{"compound": "CdAlSbTe", "space_group": "R3m", "system": "Te vacancy", "method": "r2SCAN+rVV10 with HSE06 band edges", "remark": "further charges may be stable", "zero phonon line (hole capture at charge -2) [eV]": 1.28, "relaxation energy (hole capture at charge -2) [eV]": 0.16, "mean phonon energy (hole capture at charge -2) [meV]": 19, "lower bound on the Huang Rhys factor (hole capture at charge -2)": 8.2, "classical barrier to nonradiative capture (hole capture at charge -2) [eV]": 1.96, "emission peak if radiative (hole capture at charge -2) [eV]": 1.12}
{"compound": "Ca2CuZn2P3", "space_group": "P63/mmc", "system": "oxygen substitutional on phosphorus, 4f (1/3, 2/3, z) with z = 0.07", "method": "r2SCAN with HSE06 band edges", "remark": "further charges may be stable", "transition level above valence band (+1/-1) [eV]": 0.09, "transition level below conduction band (+1/-1) [eV]": 0.80}